* Fr3InSb2 in Ibam: r2SCAN+rVV10 average QTAIM atomic volume of Fr 48.0 Å³, average QTAIM atomic volume of In 25.9 Å³, average QTAIM atomic volume of Sb 55.4 Å³
* tetragonal Ca2Au3ZnGa4 in P-4m2, tetragonal: r²SCAN Ca-site V_zz 1.32 ×10²¹ V/m², EFG asymmetry (Ca) 0.04, Ca NQCC (absolute value) 1.30 MHz, highest-frequency Ca NQR line 0.278 MHz, Zn-site V_zz -1.41 ×10²¹ V/m², EFG asymmetry (Zn) 0.00
* rhombohedral ScMg3Zn8 in R3m, rhombohedral: r²SCAN mean net atomic charge of Sc from Bader analysis 1.43 e, mean net atomic charge of Mg from Bader analysis 1.55 e, mean net atomic charge of Zn from Bader analysis -0.76 e
* monoclinic cesium yttrium pyrophosphate in P21/c, monoclinic: r²SCAN Cs-site V_zz -6.53 ×10²¹ V/m², EFG asymmetry (Cs) 0.41, Cs NQCC (absolute value) 0.542 MHz, highest-frequency Cs NQR line 0.114 MHz, Y-site V_zz 3.04 ×10²¹ V/m², EFG asymmetry (Y) 0.49